Calculated properties

monoclinic NbTi3O8 (No. 12), (001) in-plane biaxial strain of +1.5%, no out-of-plane cell relaxation | PBE (remark: doubtful) | density of electronic states g(E) within roughly 0.4 eV on either side of the Fermi level: 0.362 states/eV per atom | spin polarisation near the Fermi level: 33.76 %
orthorhombic AuCuGa4 (No. 31) | PET-OMat-S (machine-learned potential) | E_f: -0.10 eV/atom
tetragonal ZrCr4N5 (No. 139), keeping the ZrTi4N5 lattice | PBE | magnetization M: 1.08 μB/atom
BaHfGeCl (R3m) | revTPSS | density of electronic states g(E) within roughly 0.2 eV on either side of the Fermi level: 0.606 states/eV per atom | ⟨v_F⟩: 3.582 10⁵ m/s